{"compound": "ordoñezite (ZnSb₂O₆)", "method": "an optimally tuned hybrid (PBE-based)", "tuned short-range exact-exchange admixture [%]": 25.9, "spread Ω of the Wannier function used in the optimal tuning [Å²]": 0.82}